DFT results

Compound  Symmetry  System  Method  Formation energy E_f of the most favorable Cs–Tl swap defect [eV]
CsO24Ti4TlV6  #148  elements: Cs and Tl  r2SCAN+U  0.09